DFT results

Li2BeSe2 in P-4m2
functional: r2SCAN+rVV10
formation energy per atom: -1.1 eV atom⁻¹

Cs2Pb2S3 in I213
functional: r²SCAN
formation energy per atom: -0.9 eV atom⁻¹

Y2MgSn2 in P4/mbm
functional: PBE
formation energy per atom: -0.7 eV atom⁻¹

CsAuSe in Cmcm
functional: r²SCAN
formation energy per atom: -0.9 eV atom⁻¹

AcCl3 in P63/m
functional: r²SCAN
formation energy per atom: -2.9 eV atom⁻¹

RbIrO3 in Cmcm
functional: r²SCAN
formation energy per atom: -1.2 eV atom⁻¹

Yb2PbH2 in I4/mmm
functional: r²SCAN
formation energy per atom: -0.8 eV atom⁻¹

PbO (lead(II) oxide) in C2/c
functional: r2SCAN+rVV10
formation energy per atom: -1.3 eV atom⁻¹
observed: PbO (litharge (red), P4/nmm): formation enthalpy -219 kJ/mol (298.15 K)

Sc6FeTe2 in P-62m
functional: r²SCAN
formation energy per atom: -0.7 eV atom⁻¹

Cs2Hg3PbBi4 in P4mm
functional: r2SCAN+rVV10
formation energy per atom: -0.2 eV atom⁻¹

Be2BC in R3m
functional: r²SCAN
formation energy per atom: 0.4 eV atom⁻¹

Ba4PdTe3 in Im-3m
functional: r2SCAN+rVV10
formation energy per atom: -1.6 eV atom⁻¹

LiFe2Ir2P12 in C2/m
functional: r²SCAN
formation energy per atom: -0.6 eV atom⁻¹

NaSr2Ca2 in P63/mmc
functional: r²SCAN
formation energy per atom: 0.0 eV atom⁻¹

KCu3Se2 in P-3m1
functional: r2SCAN+rVV10
formation energy per atom: -0.5 eV atom⁻¹

Li10Hf2MoN8 in C2/m
functional: r²SCAN
formation energy per atom: -1.0 eV atom⁻¹

Cs3AsO4 (cesium arsenate) in Fmm2
functional: r²SCAN
formation energy per atom: -1.8 eV atom⁻¹
observed: Cs3AsO4 (phase not stated): formation enthalpy -1668.5 kJ/mol (298.15 K)

RbGeI3 (rubidium germanium iodide) in Pm-3m
functional: r2SCAN+rVV10
formation energy per atom: -0.8 eV atom⁻¹

NaCuS in Cmcm
functional: r2SCAN+rVV10
formation energy per atom: -0.7 eV atom⁻¹

ordered Hf0.5Zr0.5Tc2 in F-43m
functional: r²SCAN
formation energy per atom: -0.3 eV atom⁻¹

CsInTe2 in I4/mcm
functional: r2SCAN+rVV10
formation energy per atom: -0.9 eV atom⁻¹

Na2PdCl6 (sodium hexachloropalladate(IV)) in P-31m
functional: r2SCAN+rVV10
formation energy per atom: -1.2 eV atom⁻¹

ScMgGe in Pnma
functional: r²SCAN
formation energy per atom: -0.6 eV atom⁻¹

LiRh2Sb in Fm-3m
functional: r²SCAN
formation energy per atom: -0.6 eV atom⁻¹